Crystal	Space group	Case	Theory	Maximum displacement of a host atom from its unrelaxed position [angstrom]
Mn3TeO8	P2	neutral Li interstitial, 24-atom cell	DFT (r2SCAN)	0.140